Simulation summary

r²SCAN on r²SCAN+rVV10 geometries gives intact adsorbed CH3 on Ru(0001)-(2×2) with 0.25 ML of O in hcp sites (adsorption density 0.99 nm⁻²) a Φ_(surface+adsorbate) of 4.88 eV.